Calculated properties

| Formula | Symmetry | System | Functional | Result |
|---|---|---|---|---|
| Mn5Fe2Pt3 | P4/mmm | on the lattice of Mn5Fe2Ni3 | GGA-PBEsol | mean distance to the nearest neighbour 2.417 Å; mean distance from the Pt site to its 14 nearest neighbours 2.664 Å |
| Al₂Co₂Ir₂CuHf | P4̄m2 | (001) in-plane biaxial strain of -1.5% | r²SCAN | lattice constant a 4.156 Å; lattice constant c 6.119 Å; density 12.54 g/cm³; mean distance to the nearest neighbour 2.558 Å; shortest distance from Ir to its first shell of neighbours 2.546 Å; longest distance from Ir to its first shell of neighbours 3.198 Å |